Calculated properties

a regular Si-Si bond near the interface of SiO2 on Si(001) under 1.5% biaxial tension, 1.6 Å into the Si from interface 1, at a site bonded to 1 O + 3 Si / hybrid DFT (HSE06) (remark: one site in one model) / shortest distance across the site, Si-Si (charge state 0) 2.35 Å